First-principles data

Pb4SnSe2Te3 (Cm), neutral Pb vacancy (site 2 of 4), 30-atom cell by DFT-LDA → theoretical widest gap near the Fermi level 0.749 eV, theoretical gap between filled and empty levels 0.000 eV
Be2BrCl3 (Cm) by r²SCAN+D3(BJ) → density 2.458 g/cm³, mean distance to the nearest neighbour 2.053 Å, lattice constant a 11.20 Å, lattice constant b 5.277 Å, β of the conventional cell 117.3 °, mean distance from Br to its 2 nearest neighbours 2.189 Å
SrPbZrTiO6 (Pmm2) by GGA-PBE → hole mass (harmonic mean over directions) 0.574 m_e, highest zone-centre vibration of the computed cell 755.7 cm⁻¹
Ta2HfSi6 (C222), (001) surface, 19.9 Å film by GGA-PBEsol → density of states within about 0.2 eV of the Fermi level 0.388 states/eV per atom